r2SCAN run on AgAu3Zn6 in P21/m finished: formation energy = -0.16 eV/atom
r2SCAN+rVV10 run on PtTe₂F in C2/m, monoclinic finished: electron mass within layers = 0.20 m_e, electron density of states mass = 1.1 m_e, effective density of conduction states at 300 K = 3e+19 per cm³, distance to the next conduction band = 0.92 eV, hole mass = 0.48 m_e, hole mass within layers = 0.50 m_e
r2SCAN run on Na2AuSn3 in P63/mmc finished: volume = 25.6 Å³/atom
r2SCAN run on BaPtH6 in R-3m finished: nearest neighbours (Pt–H) = 1.63 Å, nearest neighbours (Ba–H) = 2.82 Å
r2SCAN+rVV10 run on kesterite AgCuZnSnSe₄ finished: nearest neighbours (Cu–Se) = 2.41 Å, nearest neighbours (Zn–Se) = 2.44 Å, nearest neighbours (Sn–Se) = 2.58 Å, nearest neighbours (Ag–Se) = 2.61 Å
r2SCAN run on PtSn₄ in Ccce, orthorhombic finished: plasma frequency = 3.79 eV, rms Fermi velocity = 6.94 ×10⁵ m/s, resistivity times mean free path = 25.1 ×10⁻¹⁶ Ω m², lowest plasma frequency = 3.60 eV, highest plasma frequency = 4.02 eV, resistivity times mean free path along best axis = 23.1 ×10⁻¹⁶ Ω m²
r2SCAN+rVV10 run on Rb6Cl5F in C2/m finished: volume = 32.6 Å³/atom
r2SCAN run on Ni₈P₂S in C2/m, monoclinic finished: permittivity at 633 nm (ε1) = -4.0, permittivity at 633 nm (ε2) = 20